the gas-phase reaction TiCl4 + NH3 → TiCl3(NH2) + HCl was studied in PBE0-D3(BJ) (remark: not checked against measurements), where its molar enthalpy of reaction, Δ_rH_m, at 298 K equals 61.8 kJ/mol and its reaction entropy ΔS_r (298 K, 1 bar) equals 28 J/(mol K).

Within r²SCAN+rVV10//rev-vdW-DF2, the reaction SiCl3I* → SiCl3* + I* on Si-terminated PtSi(011) (axes b < a < c) (remark: the same calculation in rev-vdW-DF2 missed its lab check) is found to have an activation energy from the adsorbed reactant of 0.41 eV and an E_TS relative to the gas-phase reactant of -0.13 eV.

The reaction SiH2Cl2(g) → SiHCl2* + H* (dissociative adsorption) at two neighbouring rebonded atoms at a step's foot (bare Si and bare Si) on stepped silicon (001)-(2×1) surface, rebonded SB edge structure, all other surface sites capped by H (4.73 nm² cell) was studied in r²SCAN+rVV10, where its Si–Si distance for the bond formed in the reaction, in the product equals 2.33 Å and its product-state bond length of the newly formed H–Si bond equals 1.49 Å.

Within r²SCAN+rVV10, the reaction HfCp(NMe2)3 → Hf(C5H5)(NMe2)2* + NMe2* (HfCp(NMe2)3 = (cyclopentadienyl)tris(dimethylamido)hafnium) at a full inhibitor layer of butanethiol (bound by BuSH → C4H9* + S* + ½ H2; 2.7 per nm²) on bare W(110) (1.48 nm² cell) (remark: not checked against measurements; the inhibitors move aside, over an unknown barrier) is found to have a reaction energy to the adsorbed products, relative to the separated reactants of 0.54 eV.

Nb on Au(110) in pseudomorphic registry (1 monolayer) was studied in r²SCAN+rVV10, where its electron work function equals 4.15 eV, its d_min(first layer–Au_sub) equals 2.76 Å, its Bader atomic charge averaged over the first layer equals 0.93 e, its absolute Hirshfeld spin moment per atom of the top layer equals 1.05 Bohr magnetons and its top-layer d-band centroid relative to the Fermi energy equals 0.07 eV.

N replacing O in the TiN(001)/m-ZrO₂(010)/TiN(001) stack with 5.5 additional O per square nanometre (7.3 Å from the electrode's outer plane at interface 1, in the monoclinic ZrO2, at a site bonded to 3 Zr, 9.2×10¹³ per cm²) was studied in HSE06 (remark: one site in one model; not checked against measurements), where its formation energy at the metal gate Fermi level, chemical potentials from N₂ and O₂ molecules equals 4.04 eV.

An ordered monolayer of the alcohol C10H5F17O (R-OH → RO* + H*, R = 1H,1H,2H,2H-perfluorodecyl, H* on a surface anion) on clean α-Al₂O₃(0001) surface (2.56 molecules per nm², 1 per cell) was studied in optB88-vdW on rev-vdW-DF2 geometries (remark: this kind of calculation missed its lab check; such changes were mostly too negative), where its coating-induced work function change Δφ from the vacuum level shift under flat-band conditions equals -0.22 eV.

Within PBE0-D3(BJ)//ωB97X-D3(BJ), gas-phase O⁺ formation via e⁻ + SO → S + O⁺ + 2e⁻ (remark: not checked against measurements) is found to have a thermochemical onset at 0 K of 19.23 eV.

Within LDA, Al-doped rutile TiO₂ with 2 Al replacing Ti and 1 O vacancy per 8 formula units (lowest arrangement found, (100) film at +2% biaxial strain, space group P1, the ideal rutile cell's axes) (remark: the same calculation in PBEsol on the r2SCAN+rVV10 structure missed its lab check) is found to have an optical dielectric constant ε_opt (E ∥ a) of 5.51, an electronic dielectric constant ε_∞ along b of 5.75 and an ε^∞_cc of 6.55.

Within r²SCAN-D4//ωB97X-D3(BJ), dissociative electron attachment to gas-phase MoOBr₄ yielding Br⁻ and MoOBr₃ (remark: not checked against measurements) is found to have a thermochemical onset at 0 K of -1.68 eV.

The reaction C5H13O2Si* + H2 → C5H14O2Si + H* at a full inhibitor layer of trimethoxy(propyl)silane (bound by Si(nPr)(OMe)3 + H* → SiC5H13O2* + CH4O; 1.6 per nm²) on amorphous Ta₂O₅ with 4.7×10¹⁴ OH/cm² (1.27 nm² cell) was studied in rev-vdW-DF2//r²SCAN+rVV10 (remark: r2SCAN+rVV10 missed its lab check on layers' densities and losses; one patch of a glass that a learned potential made; the slab has a lower form), where its activation barrier from the adsorbed state equals 2.32 eV, its transition-state energy relative to the separated reactants equals 2.26 eV, its reaction energy to the adsorbed products, relative to the separated reactants equals 1.26 eV, its reaction energy from the separated reactants to the separated products equals 2.32 eV and its energy required to desorb the gaseous product equals 1.06 eV.

Within scalar-relativistic ωB97M-V, an isolated neutral V–Rh atom pair (lowest electronic state found, spin-unrestricted) (remark: unlike r2SCAN's) is found to have a difference between the numbers of majority- and minority-spin electrons at 0.6 Å of 2.